Calculated properties

Q: What does DFT-r2SCAN give for orthorhombic Y3Au4Ge2Si2 (space group Immm)?
A: The energy of formation is -0.7 eV/atom.